DFT (PBEsol) predicts that CSi2 (Imma) has a density of 2.703 g/cm³, a mean distance to the nearest neighbour of 2.013 Å, a lattice constant a of 3.121 Å, a lattice constant b of 3.600 Å, a lattice constant c of 14.92 Å and a mean distance from the C site to its 4 nearest neighbours of 1.917 Å.
DFT (PBEsol) gives KLaHfZrO6 (F-43m) a density of 6.511 g/cm³, a mean distance to the nearest neighbour of 2.224 Å, a lattice constant a of 8.216 Å and a mean distance from the Zr site to its 6 nearest neighbours of 2.055 Å.